Relaxed structures from a DFT study of interstitial In near the interface of amorphous Al2O3 on amorphous InGa3Zn2O8

They can include metastable forms and reference structures, such as a clean host or a free molecule. Learned potentials proposed many of the starting structures, and made any amorphous part.

A periodic cell (Al52Ga30In11O158Zn20, charge +3), relaxed in HSE06:
271
Lattice="11 0 0 0 11 0 0 0 25.3497" pbc="T T T"
Ga 8.291 3.835 0.107
O 7.792 9.394 0.235
O 0.271 9.872 0.252
In 2.527 3.888 0.366
O 5.495 7.157 0.414
Zn 7.209 0.289 0.561
Zn 3.563 0.676 0.705
Ga 9.559 9.113 0.879
Ga 5.545 5.259 0.954
O 8.886 5.411 0.97
Ga 3.46 7.32 0.962
O 3.684 5.442 1.098
O 1.53 7.686 1.141
O 5.872 3.264 1.2
In 10.944 6.173 1.177
O 9.108 2.746 1.383
Zn 0.054 2.834 1.57
O 0.438 0.956 1.7
O 3.028 2.33 1.687
O 3.328 10.066 1.729
Zn 1.471 9.659 1.838
O 9.048 10.491 2.138
O 6.36 0.487 2.31
O 0.689 4.48 2.316
O 9.877 7.779 2.25
Zn 8.25 6.438 2.515
Ga 6.158 2.249 2.675
O 6.008 5.604 2.79
O 3.988 7.763 2.767
Zn 8.96 3.683 2.964
O 7.26 8.001 2.98
Ga 10.366 0.352 3.068
Ga 3.908 9.847 3.433
In 7.372 10 3.391
Ga 2.919 2.047 3.473
Ga 5.66 7.373 3.51
O 0.455 9.829 3.573
O 4.735 2.68 3.901
O 7.465 2.734 3.901
Zn 4.761 4.721 3.929
O 9.02 5.284 3.926
O 0.936 6.757 3.882
Ga 10.698 8.094 3.883
Ga 1.205 4.857 4.034
O 3.023 0.371 4.139
O 10.091 1.81 4.202
Zn 2.778 7.146 4.272
O 5.504 9.538 4.297
O 1.776 2.945 4.567
O 3.051 5.228 4.588
O 8.64 10.709 4.904
O 3.043 8.896 5.035
Ga 8.373 1.558 5.074
Zn 1.695 10.35 5.076
O 5.306 7.113 5.353
Ga 5.488 2.571 5.623
In 8.089 4.703 5.606
O 10.062 8.099 5.581
Zn 10.902 2.769 5.771
O 6.044 4.353 5.753
O 0.444 4.701 5.766
O 6.665 1.213 5.892
Ga 4.699 8.804 5.961
O 8.855 2.838 6.417
In 2.443 3.937 6.432
Zn 10.71 6.386 6.485
In 9.234 9.661 6.63
O 0.733 10.37 6.702
O 4.112 2.548 6.814
Zn 5.068 5.779 6.781
O 4.673 10.481 6.883
O 8.88 5.906 7.036
O 7.206 9.295 7.217
Ga 6.422 10.975 7.231
O 1.121 2.482 7.409
O 1.228 7.158 7.466
O 3.485 5.159 7.626
O 4.381 8.125 7.807
Ga 0.958 8.875 7.798
Zn 1.66 0.637 7.855
O 8.956 0.327 7.977
Zn 2.882 6.767 8.443
Ga 4.541 2.103 8.526
In 8.287 2.319 8.472
O 10.215 8.99 8.538
Ga 4.007 9.902 8.55
O 6.298 1.379 8.559
Zn 7.945 5.629 8.579
O 5.982 6.038 8.578
In 6.374 8.125 8.764
O 3.366 0.771 8.947
O 2.215 9.548 8.959
Ga 0.527 2.696 9.183
O 9.887 3.433 9.173
O 0.42 0.819 9.571
O 7.402 4.033 9.605
O 5.589 9.871 9.607
Ga 9.841 10.789 9.581
O 8.064 7.277 9.836
O 4.501 3.304 9.929
Ga 5.689 4.759 9.982
Ga 9.84 7.853 10.015
O 1.571 3.822 10.149
Zn 6.521 0.474 10.389
O 8.49 0.986 10.445
O 2.982 6.838 10.377
O 10.721 6.31 10.45
Zn 2.305 10.835 10.512
In 9.516 4.619 10.827
O 9.909 9.428 10.979
Ga 2.99 3.043 11.081
In 1.621 5.688 11.429
O 5.48 5.819 11.471
O 2.355 1.419 11.62
Ga 4.256 7.365 11.613
Zn 7.358 6.894 11.737
O 3.256 9.552 11.69
O 5.531 1.034 11.926
Ga 9.225 1.606 12.014
O 10.219 3.154 12.123
O 5.777 8.336 12.094
O 3.058 4.348 12.313
O 8.244 5.234 12.254
Zn 4.92 10.245 12.388
O 10.416 0.392 12.683
O 8.329 8.18 12.948
Ga 9.939 9.269 12.883
Ga 1.16 1.051 12.956
O 3.239 7.232 13.13
O 0.538 8.178 13.136
Zn 4.656 4.803 13.203
O 0.421 5.393 13.174
Ga 2.303 8.955 13.176
O 8.05 1.582 13.429
Ga 6.198 1.823 13.437
O 6.249 3.667 13.463
Al 7.858 4.399 13.741
Al 10.893 3.815 13.782
Ga 6.727 8.544 13.767
O 1.682 10.598 13.846
O 0.954 2.446 14.049
O 6.171 10.267 14.002
Al 0.545 6.781 14.274
O 9.307 3.757 14.616
O 9.625 9.832 14.611
In 9.348 0.82 14.924
O 7.443 5.689 14.855
O 3.219 9.062 14.887
O 4.275 5.635 15.008
O 5.406 1.534 15.141
Al 3.657 7.363 15.067
O 5.805 7.642 15.15
O 1.973 6.586 15.266
O 10.229 7.065 15.388
O 3.077 3.363 15.587
Al 2.11 10.277 15.581
Al 6.108 10.964 15.614
Al 1.423 2.451 15.845
O 0.617 4.183 15.766
Al 2.376 4.962 15.846
Al 5.863 5.787 15.752
Al 8.643 6.458 15.944
Al 9.998 8.792 15.987
O 2.273 0.933 16.089
O 7.762 0.23 16.15
Al 4.607 2.764 16.227
O 8.296 8.201 16.246
O 0.629 9.469 16.23
O 10.572 1.837 16.252
Al 9.815 3.525 16.464
O 5.781 4.108 16.542
O 5.529 9.714 16.678
Al 6.621 8.26 16.798
O 8.097 2.713 17.04
O 8.925 5.054 16.983
O 3.948 7.529 17.089
O 6.733 6.389 17.224
Al 7.31 4.222 17.433
O 2.796 10.079 17.446
O 2.506 5.171 17.602
Al 7.879 1.1 17.681
O 4.307 1.891 17.715
Al 4.221 9.168 17.708
O 1.559 2.542 17.816
Al 2.657 0.996 17.936
Al 1.085 9.484 17.958
Al 2.829 6.769 18.246
O 10.337 3.445 18.275
O 10.253 9.001 18.331
Al 10.918 1.734 18.437
Al 1.179 4.243 18.449
O 1.457 7.838 18.426
O 6.464 0.49 18.492
O 9.372 0.729 18.524
O 0.926 0.166 18.576
O 6.838 8.489 18.55
O 0.134 5.667 18.664
Al 9.477 4.971 19.018
Al 7.26 6.785 18.969
O 7.528 4.615 19.13
O 8.989 6.758 19.12
Al 10.746 7.346 19.084
Al 5.083 1.405 19.288
O 4.599 9.298 19.437
Al 9.496 10.209 19.422
O 3.367 0.763 19.677
Al 6.371 9.886 19.651
O 3.565 6.645 19.852
O 1.935 4.19 20.119
O 6.046 6.298 20.139
O 0.477 1.872 20.213
O 5.966 2.74 20.198
O 8.02 10.155 20.298
Al 0.994 0.153 20.474
Al 6.201 4.534 20.522
O 2.007 9.668 20.525
O 5.624 0.287 20.739
O 9.823 4.653 20.739
O 0.127 7.403 20.806
Al 3.729 10.256 20.763
O 10.466 10.319 20.837
Al 2.989 5.384 20.912
Al 4.987 7.518 20.91
Al 1.33 2.951 21.242
O 6.293 8.734 21.28
O 4.427 4.473 21.441
Al 6.641 1.617 21.497
Al 1.685 8.125 21.527
Al 0.102 5.736 21.627
O 3.62 8.437 21.786
O 8.275 2.307 21.905
Al 7.675 9.595 21.933
O 7.201 4.792 22.038
O 1.89 6.274 21.959
Al 8.857 4.114 22.111
O 2.704 2.37 22.242
O 1.026 0.395 22.28
O 0.559 3.996 22.393
O 3.885 10.891 22.549
Al 4.183 3.208 22.627
Al 10.655 10.172 22.619
O 9.134 9.02 22.749
O 7.191 0.13 22.832
O 5.131 6.71 22.777
O 5.6 2.176 22.866
O 9.844 5.903 22.9
O 0.858 8.826 23.041
Al 2.481 0.785 23.062
Al 6.545 5.823 23.321
Al 4.235 8.11 23.41
Al 8.61 1.53 23.484
Al 9.299 7.418 23.54
Al 5.424 10.986 23.454
O 9.317 3.52 23.842
O 10.005 0.487 23.902
O 7.575 7.148 23.926
Al 0.064 3.949 24.037
O 5.499 9.247 23.996
O 4.095 3.425 24.382
O 2.96 8.025 24.592
O 2.154 0.504 24.723
O 6.571 4.637 24.706
O 7.511 1.994 24.822
Al 5.728 2.611 24.781
Al 1.112 8.378 24.762
O 5.245 0.824 25.03
O 0.638 2.574 24.999
O 0.942 5.127 24.994
O 10.302 7.698 24.975
Al 6.619 8.253 24.962
Al 0.438 0.723 25.2

A periodic cell (Al52Ga30In11O158Zn20, charge +2, net moment 1 μB), relaxed in HSE06:
271
Lattice="11 0 0 0 11 0 0 0 25.3497" pbc="T T T"
Ga 8.298 3.848 0.109
O 7.798 9.384 0.218
O 0.275 9.867 0.239
In 2.526 3.885 0.359
O 5.497 7.146 0.403
Zn 7.252 0.292 0.571
Zn 3.57 0.672 0.707
O 8.885 5.438 0.93
Ga 9.56 9.106 0.872
Ga 5.54 5.25 0.955
Ga 3.454 7.316 0.965
O 3.68 5.44 1.086
O 1.527 7.684 1.139
O 5.855 3.258 1.189
In 10.942 6.17 1.185
O 9.12 2.76 1.367
Zn 0.065 2.832 1.557
O 0.431 0.95 1.686
O 3.018 2.325 1.68
O 3.325 10.059 1.722
Zn 1.466 9.664 1.837
O 9.031 10.505 2.104
O 9.87 7.783 2.246
O 6.345 0.474 2.293
O 0.697 4.477 2.304
Zn 8.241 6.412 2.508
Ga 6.13 2.236 2.663
O 6.005 5.601 2.784
O 3.986 7.757 2.76
Zn 8.998 3.603 3.01
O 7.258 7.993 2.972
Ga 10.347 0.353 3.055
Ga 3.899 9.842 3.431
In 7.364 9.995 3.386
Ga 2.904 2.047 3.47
Ga 5.656 7.372 3.511
O 0.44 9.835 3.562
O 4.716 2.671 3.892
O 7.439 2.714 3.879
O 9.017 5.255 3.899
O 0.931 6.757 3.86
Ga 10.691 8.095 3.882
Zn 4.77 4.721 3.95
Ga 1.198 4.854 4.029
O 3.004 0.366 4.125
O 10.065 1.845 4.15
Zn 2.775 7.139 4.271
O 5.497 9.531 4.294
O 1.754 2.943 4.557
O 3.041 5.223 4.577
O 8.661 10.713 4.87
O 3.033 8.893 5.021
Ga 8.353 1.553 5.058
Zn 1.683 10.346 5.076
O 5.286 7.107 5.347
Ga 5.472 2.564 5.617
In 8.073 4.715 5.593
O 10.058 8.104 5.579
O 6.02 4.353 5.722
Zn 10.881 2.777 5.771
O 0.437 4.709 5.759
O 6.646 1.198 5.869
Ga 4.683 8.8 5.967
O 8.851 2.839 6.375
In 2.428 3.936 6.433
Zn 10.702 6.389 6.495
In 9.217 9.664 6.628
O 0.726 10.365 6.704
O 4.093 2.546 6.806
Zn 5.065 5.776 6.789
O 4.639 10.485 6.88
O 8.865 5.924 7.015
O 7.183 9.304 7.205
Ga 6.39 10.977 7.224
O 1.108 2.476 7.396
O 1.213 7.16 7.479
O 3.47 5.165 7.62
Zn 1.653 0.637 7.848
O 4.362 8.132 7.805
Ga 0.942 8.878 7.814
O 8.966 0.333 7.966
In 8.277 2.323 8.432
Zn 2.88 6.775 8.445
O 6.281 1.384 8.544
Ga 4.523 2.11 8.523
Zn 7.926 5.662 8.561
O 5.966 6.036 8.581
O 10.201 9.003 8.564
Ga 3.983 9.909 8.558
In 6.362 8.143 8.784
O 3.341 0.785 8.956
O 2.197 9.55 8.974
O 9.886 3.427 9.122
Ga 0.52 2.689 9.179
O 0.422 0.814 9.59
O 7.414 4.049 9.624
O 5.555 9.889 9.622
Ga 9.838 10.785 9.578
O 4.504 3.303 9.936
O 8.062 7.277 9.858
Ga 5.686 4.762 9.988
Ga 9.838 7.857 10.039
O 1.582 3.812 10.131
Zn 6.508 0.489 10.373
O 8.481 0.956 10.448
O 2.977 6.841 10.386
O 10.709 6.302 10.467
Zn 2.264 10.854 10.525
In 9.426 4.63 10.746
O 9.936 9.431 11.025
Ga 2.993 3.044 11.081
In 1.591 5.671 11.391
O 5.479 5.815 11.49
Ga 4.253 7.357 11.617
O 2.348 1.435 11.655
Zn 7.349 6.857 11.74
O 3.233 9.574 11.7
O 5.527 1.046 11.926
Ga 9.198 1.607 11.999
O 10.201 3.16 12.031
O 5.77 8.345 12.086
O 3.046 4.362 12.303
O 8.252 5.208 12.283
Zn 4.926 10.247 12.351
O 10.4 0.475 12.775
Ga 9.927 9.193 12.906
Ga 1.167 1.098 13.007
O 8.32 8.129 12.967
Zn 4.631 4.812 13.216
O 0.444 5.384 13.199
O 3.275 7.255 13.161
O 0.555 8.161 13.165
Ga 2.307 8.969 13.19
O 8.045 1.67 13.438
Ga 6.183 1.839 13.435
O 6.221 3.681 13.5
Al 10.83 3.798 13.613
Al 7.854 4.374 13.761
Ga 6.712 8.533 13.755
O 1.667 10.617 13.864
O 6.191 10.266 13.987
O 0.953 2.54 14.07
Al 0.57 6.763 14.298
O 9.363 3.795 14.614
O 9.621 9.806 14.609
In 9.381 0.816 14.889
O 7.447 5.666 14.879
O 3.212 9.075 14.905
O 4.27 5.632 15.043
O 5.415 1.523 15.146
Al 3.671 7.375 15.072
O 5.804 7.632 15.15
O 1.99 6.583 15.295
O 10.245 7.058 15.402
O 3.094 3.361 15.604
Al 2.105 10.291 15.591
Al 6.138 10.958 15.598
Al 5.867 5.771 15.766
Al 1.424 2.477 15.88
Al 2.428 4.971 15.892
Al 8.661 6.443 15.943
O 0.683 4.194 16.043
Al 10.001 8.784 15.996
O 7.793 0.225 16.131
O 2.27 0.947 16.095
O 10.585 1.836 16.24
Al 4.62 2.75 16.233
O 0.627 9.477 16.241
O 8.303 8.181 16.258
Al 9.865 3.533 16.474
O 5.791 4.092 16.556
O 5.551 9.717 16.668
Al 6.622 8.247 16.798
O 8.114 2.704 17.024
O 8.933 5.047 16.994
O 3.97 7.552 17.098
O 6.723 6.385 17.237
Al 7.327 4.202 17.433
O 2.799 10.09 17.449
O 2.591 5.182 17.645
Al 7.902 1.092 17.664
O 4.319 1.875 17.718
Al 4.236 9.193 17.701
Al 2.663 0.993 17.949
O 1.573 2.512 17.867
Al 1.091 9.48 17.965
O 10.326 3.424 18.305
Al 2.863 6.79 18.262
O 10.257 8.988 18.331
Al 1.174 4.257 18.355
O 1.472 7.838 18.432
O 6.487 0.488 18.486
O 9.383 0.719 18.527
Al 10.928 1.73 18.473
O 0.927 0.15 18.6
O 0.127 5.671 18.624
O 6.846 8.486 18.55
Al 9.485 4.963 19.017
Al 7.265 6.782 18.971
O 7.534 4.6 19.131
O 8.991 6.752 19.135
Al 10.751 7.337 19.078
Al 5.099 1.395 19.286
O 4.609 9.317 19.426
Al 9.506 10.199 19.424
Al 6.382 9.882 19.647
O 3.377 0.76 19.687
O 3.582 6.664 19.873
O 1.908 4.21 20.09
O 6.058 6.29 20.145
O 0.469 1.85 20.247
O 5.974 2.732 20.197
O 8.03 10.144 20.3
Al 1 0.136 20.49
Al 6.209 4.524 20.515
O 2.02 9.657 20.53
O 5.64 0.282 20.733
O 9.832 4.652 20.739
O 0.143 7.387 20.798
Al 3.741 10.253 20.764
O 10.473 10.299 20.843
Al 2.984 5.377 20.889
Al 5 7.499 20.932
Al 1.335 2.967 21.217
O 6.299 8.726 21.28
O 4.423 4.466 21.421
Al 6.647 1.61 21.501
Al 1.698 8.114 21.527
Al 0.116 5.727 21.624
O 3.636 8.438 21.796
O 8.283 2.3 21.901
Al 7.678 9.591 21.935
O 7.205 4.783 22.035
O 1.905 6.267 21.96
Al 8.862 4.108 22.103
O 2.703 2.367 22.223
O 1.038 0.362 22.295
O 0.572 3.996 22.389
O 3.898 10.898 22.548
Al 4.182 3.206 22.614
Al 10.659 10.155 22.625
O 7.187 0.124 22.83
O 5.135 6.698 22.776
O 9.136 9.01 22.752
O 5.61 2.191 22.86
O 9.857 5.894 22.901
O 0.858 8.802 23.039
Al 2.49 0.788 23.06
Al 6.551 5.811 23.32
Al 4.239 8.097 23.419
Al 8.626 1.546 23.488
Al 9.304 7.407 23.541
Al 5.43 10.971 23.463
O 9.32 3.51 23.833
O 10.007 0.484 23.9
O 7.578 7.138 23.917
Al 0.067 3.954 24.03
O 5.501 9.235 23.999
O 4.09 3.424 24.369
O 2.961 8.017 24.592
O 2.163 0.508 24.721
O 6.573 4.627 24.702
O 7.515 1.989 24.821
Al 5.729 2.608 24.771
Al 1.112 8.367 24.762
O 5.243 0.825 25.022
O 0.642 2.573 24.984
O 0.941 5.129 24.992
O 10.305 7.694 24.973
Al 6.626 8.241 24.96
Al 0.444 0.72 25.19

A periodic cell (Al52Ga30In10O158Zn20), relaxed in r2SCAN:
270
Lattice="11 0 0 0 11 0 0 0 25.3497" pbc="T T T"
Ga 8.414 3.902 0.114
In 2.53 3.906 0.329
O 7.858 9.361 0.254
O 0.352 9.963 0.293
O 5.692 7.136 0.682
Zn 7.489 0.318 0.759
Zn 3.599 0.736 0.76
Ga 9.633 9.15 0.88
Ga 5.583 5.202 1.021
O 9.028 5.465 1.002
Ga 3.536 7.325 0.998
O 3.726 5.448 1.133
O 5.832 3.191 1.24
O 1.613 7.773 1.208
In 0.06 6.253 1.264
O 9.071 2.75 1.401
Zn 0.026 2.97 1.46
O 0.427 1.092 1.67
O 3.029 2.37 1.709
O 3.39 10.093 1.734
Zn 1.527 9.727 1.876
O 9.038 10.575 2.128
O 0.742 4.503 2.33
O 9.902 7.856 2.28
O 6.392 0.452 2.375
Zn 8.345 6.424 2.556
Ga 6.14 2.219 2.728
O 4.016 7.767 2.812
O 6.037 5.511 2.879
Ga 10.388 0.446 3.039
Zn 9.027 3.577 3.061
O 7.339 7.939 3.151
Ga 2.887 2.072 3.486
Ga 5.689 7.298 3.499
Ga 3.935 9.847 3.452
In 7.409 9.96 3.498
O 0.46 9.919 3.568
O 0.929 6.779 3.832
O 4.709 2.657 3.946
Ga 10.719 8.164 3.911
O 7.446 2.718 3.953
Zn 4.735 4.697 3.996
O 9.062 5.223 3.957
O 3.01 0.383 4.13
Ga 1.172 4.866 4.072
O 10.046 1.887 4.182
Zn 2.767 7.147 4.32
O 5.516 9.558 4.354
O 1.735 2.943 4.595
O 3.022 5.228 4.633
O 3.02 8.918 5.019
O 8.7 10.716 4.979
Ga 8.345 1.539 5.129
Zn 1.699 10.403 5.109
O 5.258 7.079 5.343
In 8.077 4.668 5.641
O 10.009 8.122 5.556
Ga 5.455 2.534 5.676
Zn 10.849 2.796 5.811
O 6.019 4.317 5.781
O 0.404 4.725 5.794
O 6.629 1.161 5.915
Ga 4.675 8.779 5.966
O 8.849 2.777 6.48
In 2.414 3.933 6.473
Zn 10.661 6.448 6.494
O 0.684 10.34 6.697
O 4.057 2.496 6.836
Zn 5.07 5.769 6.786
In 9.276 9.699 6.77
O 4.583 10.465 6.87
O 8.863 5.887 7.07
O 1.416 7.131 7.177
O 7.193 9.303 7.234
Ga 6.323 10.93 7.264
O 1.066 2.488 7.404
O 3.531 5.082 7.692
Ga 0.994 8.781 7.731
O 4.361 8.108 7.788
Zn 1.567 0.609 7.88
O 9.062 0.256 8.269
O 10.244 8.545 8.283
Zn 2.904 6.745 8.383
O 5.955 6.05 8.535
O 6.219 1.307 8.579
Ga 4.484 2.074 8.567
In 8.233 2.235 8.598
Zn 7.936 5.468 8.613
Ga 3.941 9.864 8.554
In 6.384 8.098 8.798
O 3.31 0.727 8.94
O 2.147 9.51 8.962
Ga 0.461 2.742 9.177
O 9.8 3.461 9.258
O 7.149 3.897 9.395
O 0.481 0.878 9.56
O 5.542 9.852 9.582
O 8.022 7.126 9.823
Ga 9.776 7.738 9.842
Ga 5.55 4.738 9.884
O 4.369 3.28 9.953
Ga 9.861 0.024 10.064
O 1.486 3.89 10.135
O 2.984 6.903 10.296
Zn 6.435 0.445 10.442
O 10.756 6.299 10.398
Zn 2.301 10.884 10.525
O 8.314 1.08 10.633
O 9.796 9.284 10.831
In 9.725 4.604 11.033
Ga 2.857 3.075 11.111
In 1.62 5.84 11.437
O 5.409 5.819 11.379
Ga 4.261 7.442 11.525
O 2.338 1.433 11.664
Zn 7.285 6.616 11.705
O 3.251 9.548 11.65
O 5.372 1.019 11.925
O 10.438 0.4 12.019
O 5.786 8.365 12
O 10.31 3.063 12.232
O 8.087 4.912 12.161
Ga 9.111 1.637 12.292
O 2.926 4.413 12.311
Zn 4.902 10.209 12.452
Ga 9.851 8.998 12.688
Ga 0.976 1.039 12.873
O 8.293 7.844 12.858
O 0.578 8.034 12.908
O 0.324 5.363 13.082
O 3.283 7.219 13.068
Ga 2.247 8.957 13.106
Zn 4.484 4.933 13.199
Ga 5.98 1.93 13.385
O 7.808 2.2 13.366
O 5.921 3.763 13.588
Al 7.764 4.096 13.729
Ga 6.759 8.449 13.685
O 1.497 10.554 13.748
Al 10.934 3.785 13.871
O 6.236 10.186 13.933
O 0.939 2.352 14.071
O 9.503 9.905 14.148
Al 0.526 6.74 14.186
O 9.339 3.859 14.659
O 7.397 5.578 14.778
O 3.102 9.088 14.828
Al 3.639 7.401 15.042
O 5.437 1.454 15.128
O 4.178 5.641 15.085
O 5.733 7.599 15.062
O 1.943 6.609 15.183
O 10.186 7.165 15.181
Al 1.938 10.305 15.494
Al 6.273 10.911 15.544
O 3.094 3.337 15.582
O 0.684 4.231 15.608
Al 9.779 9.012 15.584
Al 5.844 5.734 15.69
Al 8.689 6.397 15.728
Al 2.395 4.96 15.773
Al 1.38 2.436 15.858
O 8.227 8.155 16.048
O 2.259 0.915 16.068
Al 4.635 2.724 16.164
O 0.402 9.563 16.166
O 7.867 10.986 16.178
Al 9.756 3.47 16.435
O 10.688 1.943 16.476
O 5.782 4.08 16.544
O 5.5 9.702 16.616
Al 6.608 8.252 16.738
O 8.925 5.106 16.94
O 8.107 2.724 17.049
O 3.85 7.577 17.013
O 6.634 6.408 17.2
Al 7.33 4.244 17.405
O 2.68 10.036 17.422
Al 7.999 1.035 17.529
O 2.324 5.231 17.544
Al 4.157 9.209 17.608
O 4.339 1.844 17.65
Al 2.649 0.997 17.9
O 1.664 2.582 17.863
Al 0.903 9.521 17.882
Al 2.703 6.821 18.129
Al 10.949 1.799 18.329
O 10.418 3.618 18.32
O 1.305 7.842 18.333
O 6.548 0.509 18.48
O 6.899 8.501 18.509
O 10.225 9.094 18.546
O 0.926 0.189 18.597
O 9.377 0.859 18.619
Al 1.239 4.223 18.575
Al 7.285 6.761 18.903
O 7.514 4.672 19.118
O 9.038 6.735 19.101
Al 5.136 1.437 19.196
Al 9.499 4.963 19.163
Al 10.717 7.453 19.216
O 0.289 5.653 19.366
O 4.618 9.27 19.386
Al 9.519 10.362 19.514
O 3.41 0.782 19.633
Al 6.458 9.944 19.561
O 3.572 6.684 19.663
O 2.224 4.081 20.089
O 6.046 6.365 20.123
O 0.558 1.943 20.207
O 5.964 2.761 20.186
O 8.034 10.187 20.358
Al 1.042 0.218 20.481
Al 6.181 4.593 20.523
Al 4.925 7.726 20.503
O 2.103 9.728 20.62
O 5.602 0.277 20.693
Al 3.814 10.374 20.747
Al 3.076 5.441 20.812
O 9.632 4.647 20.903
O 0.072 7.621 20.931
O 10.491 10.467 20.923
Al 1.493 2.949 21.247
O 6.282 8.714 21.246
O 4.498 4.574 21.439
Al 0.156 5.766 21.438
Al 6.554 1.613 21.483
Al 1.722 8.171 21.566
O 1.935 6.328 21.791
O 3.719 8.266 21.78
Al 7.684 9.495 21.932
O 8.245 2.12 21.953
Al 8.722 3.852 22.119
O 7.166 4.716 22.069
O 1.115 0.469 22.319
O 2.862 2.378 22.256
O 0.697 4.063 22.293
O 3.959 10.837 22.591
Al 4.27 3.327 22.667
Al 10.738 10.207 22.651
O 9.182 9.011 22.761
O 5.684 2.284 22.885
O 7.145 10.99 22.895
O 10.306 6.009 23.04
Al 2.589 0.82 23.092
O 0.961 8.902 23.106
O 5.128 6.435 23.331
Al 6.655 5.721 23.436
Al 4.3 7.926 23.409
Al 8.472 1.206 23.482
Al 9.466 7.426 23.561
Al 5.434 10.79 23.599
O 9.318 3.739 23.816
O 10.022 0.452 23.921
Al 0.051 4.354 23.881
O 7.732 7.064 23.947
O 5.551 9.081 24.046
O 4.169 3.461 24.428
O 3.032 8.029 24.627
O 2.199 0.642 24.757
O 7.568 1.868 24.848
Al 5.781 2.551 24.812
O 6.708 4.557 24.826
Al 1.202 8.433 24.817
O 0.596 2.757 24.916
O 5.224 0.799 25.031
O 1.061 5.28 25.02
O 10.392 7.78 25.035
Al 6.721 8.142 25.014
Al 0.471 0.858 25.172
